Formula	Space group	Functional	Mean distance from Si to its nearest neighbour [Å]
PbAu<sub>4</sub>SiP<sub>2</sub>Sb<sub>2</sub>	Amm2	PBEsol	2.328